DFT results

1. Ti4GaC2 (#63): DFT-r2SCAN Ga-site Vzz 4.22 ×10²¹ V/m², EFG asymmetry parameter η at the Ga site 0.22, magnitude of CQ(Ga) 17.4 MHz, highest pure quadrupole resonance frequency of gallium 8.79 MHz, C-site Vzz 0.35 ×10²¹ V/m², EFG asymmetry parameter η at the C site 0.56
2. AgPb2HCl6 (#14): r2SCAN+rVV10 Ag-site Vzz 8.96 ×10²¹ V/m², EFG asymmetry parameter η at the Ag site 0.83, Pb-site Vzz -5.02 ×10²¹ V/m², EFG asymmetry parameter η at the Pb site 0.56, H-site Vzz 0.53 ×10²¹ V/m², EFG asymmetry parameter η at the H site 0.29
3. Y5Pt2Sb (#140): DFT-r2SCAN Sb-site Vzz 0.40 ×10²¹ V/m², EFG asymmetry parameter η at the Sb site 0.00, magnitude of CQ(Sb) 5.28 MHz, highest pure quadrupole resonance frequency of antimony 1.58 MHz
4. Sb3SeBr7 (#156): r2SCAN+rVV10 Sb-site Vzz -12.1 ×10²¹ V/m², EFG asymmetry parameter η at the Sb site 0.04, magnitude of CQ(Sb) 159 MHz, highest pure quadrupole resonance frequency of antimony 47.8 MHz, Se-site Vzz -1.04 ×10²¹ V/m², EFG asymmetry parameter η at the Se site 0.00
5. MoO2F2 (#26): r2SCAN+rVV10 Mo-site Vzz 7.41 ×10²¹ V/m², EFG asymmetry parameter η at the Mo site 0.88, magnitude of CQ(Mo) 3.94 MHz, highest pure quadrupole resonance frequency of molybdenum 1.06 MHz, F-site Vzz 9.02 ×10²¹ V/m², EFG asymmetry parameter η at the F site 0.01
6. Cs2YbBrCl3 (I4mm): r2SCAN+rVV10 Br-site Vzz 3.41 ×10²¹ V/m², EFG asymmetry parameter η at the Br site 0.00, magnitude of CQ(Br) 25.4 MHz, highest pure quadrupole resonance frequency of bromine 12.7 MHz
7. Sr5GeSi2 (#140): DFT-r2SCAN Ge-site Vzz -0.83 ×10²¹ V/m², EFG asymmetry parameter η at the Ge site 0.00, magnitude of CQ(Ge) 3.94 MHz, highest pure quadrupole resonance frequency of germanium 0.657 MHz, Si-site Vzz 2.90 ×10²¹ V/m², EFG asymmetry parameter η at the Si site 0.10
8. Cs2TlInCl4 (#10): r2SCAN+rVV10 Tl-site Vzz 3.47 ×10²¹ V/m², EFG asymmetry parameter η at the Tl site 0.01, In-site Vzz 1.20 ×10²¹ V/m², EFG asymmetry parameter η at the In site 0.02, magnitude of CQ(In) 22.3 MHz, highest pure quadrupole resonance frequency of indium 3.72 MHz